1. rhombohedral InSe, T = 300 K: r²SCAN+rVV10 v_median of heat carriers along the axis of smallest κ 0.90 km/s, median τ of heat-carrying phonons along the direction of lowest κ 71 ps